Calculated properties

a-InGaZnO₄ (cooling rate 3 K/ps), O atom (bonded to 1 In, 2 Ga and 1 Zn; 2.80 Å from the defect) at an O vacancy (charge 0; the missing O was bonded to 3 In; nearest metals In at 1.7 Å, In at 2.1 Å, In at 2.4 Å, Ga at 2.9 Å and Ga at 3.5 Å) by LAK on r²SCAN geometries (remark: such values missed their lab check; a learned potential made the glass) => ¹⁷O quadrupole coupling constant (C_Q) 5.34 MHz
Cl/Al(110) with 13.3 Cl atoms nm⁻² adsorbed on the originally clean surface, reaction 1/2 Cl2(g) → Cl(surface), 0.90 nm² slab cell by r²SCAN+rVV10 (remark: this method missed its lab check; a rebuilt layer, which a real surface needn't reach) => mean energy of reaction for building up this coverage from zero -2.41 eV, mean reaction energy between 8.9 nm⁻² and this coverage -2.28 eV
OH/H-terminated Si(100)-(2×1) (one of each per dimer, all OH on the same side of the dimer row), C atom (in C3H6O2; bonded to 2 O and C, and to Si of the surface) of reacted EtCOOH (inserted into a surface Si-Si bond), surface concentration Γ = 0.85 nm⁻² by PBEsol ΔSCF on r²SCAN+rVV10 geometries (remark: other products may be lower) => C 1s BE (vs. E_vac of the adsorbate-free surface, one-point calibration to experiment) 291.73 eV
gas-phase dissociation SiH2(NsBu2) → SiH2 + NsBu2 by ωB97M-V//ωB97X-D3(BJ) (remark: not checked against measurements) => dissociation energy at 0 K 2.76 eV
h-BN [P63/mmc], C on B's site, at the measured lattice, charge 0, spin 1/2, about C3v symmetry, nucleus: N with 3 B at 1.44 to 1.45 Å, 2.89 Å from the atom with the most spin, mean of 3 alike by DFT-HSE06 => ¹⁴N Fermi contact hyperfine constant 0.07 MHz, axial part b of the ¹⁴N hyperfine interaction (A∥ = a_iso + 2b) 0.68 MHz, ¹⁴N quadrupole coupling constant e²qQ/h -0.17 MHz, asymmetry of the EFG tensor 0.72, Voronoi atomic spin population ρ 0.012 electrons, p-orbital spin population in the atom's PAW sphere 0.008 electrons
CoSi₂(111) without adsorbates, its outer trilayer consisting of one Co plane between two Si planes, O atom (bonded to C and Al, and to Si of the surface) of intact adsorbed AlMe2(OiPr), surface concentration Γ = 0.91 nm⁻² by RPBE ΔSCF on r²SCAN+rVV10 geometries (remark: not checked against measurements; at best metastable, as a reacted form is lower) => core-level O 1s binding-energy shift (relative to O bonded to C and Al in gaseous AlMe2(OiPr), after adding the adsorbate-free surface's work function) 0.34 eV
an adatom of Hf on free-standing monolayer 2H-WSe2 by DFT-HSE06 (remark: the same atoms are lower as another defect; such values missed their lab check) => (1+/0) donor level above the valence band 1.26 eV, (1+/0) donor level below the conduction band 0.81 eV, ε(+1/0) vs. vacuum -4.21 eV, (0/1-) acceptor level above the valence band 2.30 eV, (0/1-) acceptor level below the conduction band -0.23 eV, ε(0/-1) vs. vacuum -3.17 eV
wurtzite Al0.75Sc0.25N with Y on 8.33% of the cation sites, (0001) film at -2% biaxial strain, one quasi-random Al32Sc12Y4N48 cell by DFT-r2SCAN (remark: not checked against measurements) => longitudinal acoustic velocity along c (open circuit) 8.98 km/s
one Ti atom on a free-standing trigonal-prismatic (1H) WS₂ monolayer missing one S atom from its upper face, adsorption from the upper side, 80 sheet atoms per supercell by r²SCAN+rVV10 => ε_HOMO relative to E_vac on the atom's side -5.40 eV, lowest unoccupied level relative to vacuum on the atom side -3.85 eV
CHCHCHC on the Al/Ir-terminated (110) surface of IrAl by rev-vdW-DF2 => nearest surface Ir distance from adsorbate C 1.97 Å, nearest surface Al distance from adsorbate C 2.13 Å, maximum C-C bond length within the adsorbate 1.42 Å, r_max(C–H), adsorbate-internal bonds 1.10 Å
non-crystalline In–Ga–Zn oxide with [In]:[Ga]:[Zn] = 10:1:1, O atom (bonded to 3 In and 1 Ga; 2.47 Å from the defect) at interstitial H (charge +1; as a hydroxyl; nearest metals In at 2.5 Å, In at 2.6 Å, In at 2.7 Å, In at 2.9 Å and In at 3.1 Å) by DFT-r2SCAN (remark: not checked against measurements; a learned potential made the glass; includes a lasting rearrangement of the glass; without the cell's charged background, about 0.2 eV higher per unit of positive charge; with the core hole its sign may differ) => initial-state O 1s core-level binding energy shift relative to the O average in the defect-free film 0.24 eV, initial-state O 1s core-level shift (CLS) from the same atom's binding energy in the pristine structure 0.01 eV
[TaO(OH)₃(H₂O)₂](aq) + H₄SiO₄(aq) = [Ta(H₃SiO₄)(OH)₄(H₂O)](aq) + H₂O, ligand, in any protonation state: silicate by ωB97M-V/C-PCM//B3LYP-D4 with no outer waters (remark: not checked against measurements, and ωB97M-V/SMD's mean absolute error on binding constants is 8.1 log units) => log10 equilibrium constant (25 °C) 8.3
the aqueous cleavage of the In-O bond of In(OH)2(H2O)-OGa(OH)2(H2O) (a cluster model of an oxide of In, Ga, Zn or Sn, such as IGZO or ITO) by H2O2 (keeping its O-O bond), 3 further explicit waters, etchant at 1 mol/L, a path on which the metal first binds the new group by PBE0-D3(BJ)/SMD//B3LYP-D4 (remark: this method missed its lab check; the change with temperature is unreliable; the metal has fewer neighbors than in many solids, so may react far more easily than its film; the metal may hold too few waters; ωB97M-V's barriers on metals are below measured ones; forms with a further bridge, which can be much lower, were left out) => decadic logarithm of the Eyring–Polanyi rate per bond in s⁻¹ at 80 °C with etchant at 1 mol dm⁻³ 6.8
Gd–Ce co-doped polar o-phase HfO₂ (Pca2_1) with Gd on 6.25% and Ce on 3.12% of cation sites, compensated by vacancies on 1.56% of O sites, zero external stress, single Hf₂₉Gd₂CeO₆₃ SQS cell, concerted ferroelectric switching via tetragonal geometry by r²SCAN+rVV10 (remark: 4f levels left out) => V_TS per cation 33.73 Å^3, computed electronic band gap (at the transition state) 2.5 eV
gas-phase dissociative electron attachment e⁻ + EtNH2 → NH2CH2CH2⁻ + H, parent molecule: ethylamine by B2GP-PLYP-D3(BJ)//ωB97X-D3(BJ) (remark: not checked against measurements) => thermodynamic threshold energy at 0 K 4.03 eV
bare Cu(111) surface, reaction [C11H19O2]* + Hf(NMe2)4 → NMe2* + [C11H19O2]Hf(NMe2)3* (Hf(NMe2)4 = tetrakis(dimethylamido)hafnium) at a full inhibitor layer of 2,2,6,6-tetramethyl-3,5-heptanedione (enol) (bound by Hthd → C11H19O2* + ½ H2; 1.3 per nm²), surface cell area 1.48 nm², p = 10 Pa by transition-state theory on optB88-vdW//r²SCAN+rVV10 (remark: not checked against measurements; a product has no bond to the surface, and might desorb; an unconfirmed saddle; with estimated vibrations) => log10 of the rate constant of the reverse reaction in s⁻¹ at 250 °C 5.9
Co–Ba pair (neutral atoms, isolated), lowest unrestricted SCF solution located by scalar-relativistic r²SCAN => spin-squared expectation value ⟨S²⟩ at 0.7 Å 0.75, spin-squared expectation value ⟨S²⟩ at 0.8 Å 0.76, spin-squared expectation value ⟨S²⟩ at 0.9 Å 0.76, spin-squared expectation value ⟨S²⟩ at 1 Å 0.76, spin-squared expectation value ⟨S²⟩ at 1.1 Å 0.75, spin-squared expectation value ⟨S²⟩ at 1.2 Å 0.75
CO adsorbed at the hydroxylated (001) surface of anatase TiO₂, with a terminal OH density of 4.7 nm⁻², non-dissociative adsorption, θ = 0.78 nm⁻² by RPA+rSE@PBEsol//r²SCAN+rVV10 (remark: not checked against measurements; the real surface's reconstruction is left out) => ΔE_ads (negative means binding) -0.26 eV
molybdenum [Im3̄m], F in an interstitial position (Fᵢ) by DFT-r2SCAN (remark: not checked against measurements) => formation energy relative to the most stable F site 0.33 eV
bare Ru(0001) surface, reaction HfCp(NMe2)3 → C11H22HfN3* + H* (by C-H scission; HfCp(NMe2)3 = (cyclopentadienyl)tris(dimethylamido)hafnium) at a full inhibitor layer of N,N-dimethylaniline (bound by PhNMe2 → C8H10N* + ½ H2; 1.9 per nm²), in-plane cell area 1.57 nm² by r²SCAN+rVV10 (remark: not checked against measurements) => energy of the transition state with respect to the separated reactants 0.60 eV, activation barrier relative to the adsorbed state 1.47 eV, TS energy on the inhibited surface relative to that on the uninhibited surface, each at its best site 3.65 eV
gas-phase reaction SiMe3(NHMe) → SiMe3 + NHMe by a collision-limit estimate on ωB97M(2)//PBE0-D3(BJ) (remark: not checked against measurements) => upper-bound log10 k(p→∞) at 200 °C, with k in s⁻¹ -28.6, upper-bound log10 k(p→∞) at 300 °C, with k in s⁻¹ -20.4, upper-bound log10 k(p→∞) at 400 °C, with k in s⁻¹ -14.6
regular O site near the interface between amorphous In₃GaZn₂O₈ and amorphous Al₂O₃ on top of it, 3.2 Å into the amorphous Al2O3 from interface 1, total charge +1, reaction: O-H → H on another O, sought towards the channel's middle by DFT-r2SCAN (remark: one path at one site in one model; only H's modes are counted; not checked against measurements) => ZPE correction to E_a,fwd with ordinary hydrogen (protium) -0.149 eV, ZPE correction to E_a,fwd with D in place of H -0.105 eV, ZPE(transition state) − ZPE(final state) for hydrogen -0.145 eV, zero-point correction to the reverse barrier with deuterium -0.103 eV, ΔZPE of reaction for H -0.003 eV, ZPE correction to the reaction energy (D) -0.002 eV
non-crystalline In–Ga–Zn oxide with [In]:[Ga]:[Zn] = 1:4:1, O atom (bonded to 2 Ga and 2 Zn; 3.70 Å from the defect) at interstitial H (charge -1; as a hydroxyl; nearest metals Ga at 2.4 Å, Ga at 2.4 Å, Ga at 2.5 Å, In at 2.7 Å and In at 2.9 Å) by LAK on r²SCAN geometries (remark: such values missed their lab check; a learned potential made the glass; metals trap two of the electrons, and in HSE06 such forms are almost never as stable as charge +1; includes a lasting rearrangement of the glass) => ¹⁷O quadrupole coupling constant (C_Q) -2.30 MHz
carbon [Fd3̄m], Sᵢ diffusion, path: the lowest for long-range travel, charge 0 by DFT-r2SCAN => migration energy 4.01 eV